Calculated properties

Task: estimate the r2SCAN+rVV10 result for LaOF(101) (P4/nmm) on a BeS(111)A (F-43m) substrate, lattice match 3.
Answer: work of separation W_sep 1.03 J/m^2, minimum interfacial distance 1.60 Å and interface dipole potential step ΔV -1.48 eV

Q: What does r2SCAN+rVV10 give for Pd₃Sn(100) (Pm-3m) on a BaTiO₃(100) (P4mm) substrate (remark: this method failed a lab check: work of separation)?
A: The work of separation W_sep is 1.83 J/m^2.